{"formula": "rhombohedral C4Ta5Ti3", "sg": "R3m", "xc": "DFT (r2SCAN)", "density [g/cm³]": 11.19, "cohesive energy [eV/atom]": 7.72, "states at Fermi level [per eV per atom]": 0.52}